DFT results

Q: What does r2SCAN on HSE06 geometries give for a B atom occupying an Al lattice site (BAl) in 2H-AlN (charge +1, spin 1/2, about Cs symmetry, nucleus: Al with 4 N at 1.87 to 1.90 Å, 1.9 Å from the atom with the most spin) (remark: the isotropic part lacks core polarization)?
A: The a_iso(²⁷Al) is -25.7 MHz and the axial hyperfine coupling constant b of ²⁷Al with A∥ = a + 2b is 1.17 MHz.

Task: estimate the HISS result for W on Hf's site in HfZrO4 (Pc) (net spin 3 μB at charge -1 and 2 μB at charge -2) (remark: one charge is never the lowest (negative U)).
Answer: mass-weighted displacement ΔQ between charge states -1 and -2 3.67 amu^½ Å and maximum atomic displacement between charge states -1 and -2 0.22 Å

Q: What does CCSD(T)//ωB97X-D3(BJ) give for the gas-phase dissociative ionization e⁻ + Al(dmae) → Al + dmae⁺ (rearranged) + 2 e⁻ (dmae: 2-dimethylaminoethoxo) (remark: not checked against measurements)?
A: The thermodynamic energy threshold E_thr at 0 K is 10.14 eV.

Task: estimate the scalar-relativistic Hartree-Fock result for an isolated pair of neutral K and Pd atoms (lowest electronic state found, relative to the separate atoms) (remark: not checked against measurements).
Answer: interatomic potential energy U(r) at r = 1.2 Å 50.77 eV, interatomic potential energy U(r) at r = 1.3 Å 33.40 eV, interatomic potential energy U(r) at r = 1.4 Å 21.93 eV, interatomic potential energy U(r) at r = 1.5 Å 14.39 eV, interatomic potential energy U(r) at r = 1.6 Å 9.470 eV and interatomic potential energy U(r) at r = 1.8 Å 4.241 eV

Q: What does transition-state theory on optB88-vdW//r2SCAN+rVV10 give for the reaction Hf(NEtMe)4 → Hf(NEtMe)3* + NEtMe* (with further changes of bonds; Hf(NEtMe)4 = tetrakis(ethylmethylamido)hafnium) on hydroxylated monoclinic ZrO2(-111), with 4.5 bridging OH per nm² (1.33 nm² cell, gas at 10 Pa) (remark: r2SCAN+rVV10 missed its lab check on sticking probabilities; a higher saddle may lie on the way; an upper limit; no saddle was found)?
A: The log10 of the reactive sticking probability at 250 °C is 0.0.

Task: estimate the ωB97M-V//r2SCAN+rVV10 with a CCSD(T) cluster correction result for the reaction H* + H* → H2(g) (recombinative desorption; both atoms leave one Si atom) with both atoms from the first of two neighbouring top atoms that aren't dimerised (SiH-H and SiH-H) on H-covered Si(001)-2×1 (2.36 nm² cell) (remark: not checked against measurements; includes a rearrangement after desorption).
Answer: E_des (product) -0.21 eV

Task: estimate the HSE06 hybrid DFT result for tetragonal (P42/nmc) Hf0.25Zr0.75O2 with Gd on 12.5% of the cation sites and compensating vacancies on 3.12% of the O sites (stress-free, one quasi-random Zr21Hf7Gd4O62 cell) (remark: not checked against measurements; the tetragonal cell is distorted, and is tetragonal only on average).
Answer: shortest cell edge in the pseudocubic setting 5.134 Å, intermediate-length cell edge in the pseudocubic setting 5.137 Å and longest pseudocubic lattice parameter 5.164 Å

Q: What does PBE0-D3(BJ)//ωB97X-D3(BJ) give for the gas-phase dissociative ionization e⁻ + Mo(NtBu)Br → Mo(NtBu) + Br⁺ + 2 e⁻ (remark: not checked against measurements; a ground state's spin is unsure)?
A: The thermodynamic energy threshold E_thr at 0 K is 16.42 eV.